First-principles data

amorphous SiO2 with 4.1 OH per nm², reaction O-H* + Mo(C6H6)2 → O-Mo(C6H6)(C6H6·H)* at a full inhibitor layer of (dimethylamino)trimethylsilane (bound by SiMe3(NMe2) + H* → SiC3H9* + C2H7N; 2.8 per nm²), 1.45 nm² cell, gas at 10 Pa | transition-state theory on optB88-vdW//r2SCAN+rVV10 (remark: not checked against measurements; a spectator ligand has slipped on or left its metal; one patch of a glass that a learned potential made; the slab has a lower form; with estimated vibrations) | Arrhenius activation energy at 250 °C, relative to the adsorbed state: 3.25 eV | log k (base 10, k in s⁻¹) for the surface reaction from the adsorbed state at 250 °C: -19.3 | log10(k_rev/s⁻¹) at 250 °C: 2.3
amorphous Al₂O₃ with 7.2 OH/nm², reaction [C5H7O2]* + Mo(PhEt)2 → [C5H7O2]Mo(PhEt)* + PhEt (Mo(PhEt)2 = bis(ethylbenzene)molybdenum) at a full inhibitor layer of acetylacetone (enol) (bound by Hacac + OH* → C5H7O2* + H2O; 3.6 per nm²), 1.11 nm² periodic slab, gas held at 10 Pa | transition-state theory on r2SCAN+rVV10 (remark: not checked against measurements; crowded by its periodic images; from a constrained structure, not a true saddle; one patch of a glass that a learned potential made; the slab has a lower form; the top may be a constrained point on the way into the layer; the true top may be higher; with estimated vibrations) | Arrhenius activation energy at 250 °C, relative to the adsorbed state: 2.45 eV | lg(A/s⁻¹) for the forward reaction of the adsorbed reactant, T = 250 °C: 12.2 | log k (base 10, k in s⁻¹) for the surface reaction from the adsorbed state at 250 °C: -11.4
W (110), bare, reaction HfCl4 → HfCl3* + Cl* at a full inhibitor layer of benzenethiol (bound by PhSH → C6H5* + S* + ½ H2; 2.0 per nm²), 1.48 nm² periodic slab, gas held at 10 Pa | transition-state theory on r2SCAN+rVV10 (remark: not checked against measurements; with estimated vibrations) | Arrhenius activation energy at 250 °C, relative to the adsorbed state: 0.18 eV | lg(A/s⁻¹) for the forward reaction of the adsorbed reactant, T = 250 °C: 13.1 | log k (base 10, k in s⁻¹) for the surface reaction from the adsorbed state at 250 °C: 11.3 | log10(k_rev/s⁻¹) at 250 °C: 11.5 | log10(r_fwd / s⁻¹) per site at 250 °C, reverse reaction neglected: 4.1
NH₂/NH-terminated amorphous Si₃N₄ (4.3 NH₂/nm², 4.3 NH/nm²), reaction N-H* + WF6 → N-WF5* + HF, 1.16 nm² periodic slab, gas held at 10 Pa | transition-state theory on optB88-vdW//r2SCAN+rVV10 (remark: r2SCAN+rVV10 missed its lab check on sticking probabilities; its edge-sharing tetrahedra may be unusually reactive; one patch of a glass that a learned potential made; the adsorbed molecule has a nearly broken bond; the saddle may be that of another motion; the slab has a lower form) | Arrhenius activation energy at 250 °C, relative to the adsorbed state: 0.65 eV | log k (base 10, k in s⁻¹) for the surface reaction from the adsorbed state at 250 °C: 9.6